First-principles data

a C dangling bond (backed by three Si, a C adatom over a second-layer C) near the interface of SiO2 on the polar faces of 4H-SiC (depth 0.4 Å from interface 1 into amorphous SiO<sub>2</sub>, 4H-SiC Si face (0001)) was studied in HISS (remark: one site in one model; shallow levels aren't counted), where its stable charge with the Fermi level at the VBM of 4H-SiC equals 1 e and its stable charge with the Fermi level at the CBM of 4H-SiC equals 0.00 e.